Computed values

With r²SCAN, we obtain for Y₂ScHfAs₄ (P2/m) a states at the Fermi level per eV per atom of its element (Y 4d) of 0.27, a states at the Fermi level per eV per atom of its element (Sc 3d) of 0.31, a states at the Fermi level per eV per atom of its element (Hf 5d) of 0.49, a states at the Fermi level per eV per atom of its element (As 4s) of 0.003 and a states at the Fermi level per eV per atom of its element (As 4p) of 0.073.